Simulation summary

formula & system & method & remark & d(C_ads–Ir_surf), shortest [Å] & d(O_ads–Ir_surf), shortest [Å] & longest intra-adsorbate C-H bond length [Å] & d(C–C) in the adsorbate [Å] & C–O bond length in the adsorbate [Å] & O–H bond length in the adsorbate [Å] \\
\hline
CH2CH2OH adsorbed on Ir(111) precovered with 1.9 (Cp) per nm² & 1.61 nm² cell & rev-vdW-DF2 & the layer has a lower arrangement that the search missed & 2.12 & 2.30 & 1.11 & 1.51 & 1.46 & 0.98 \\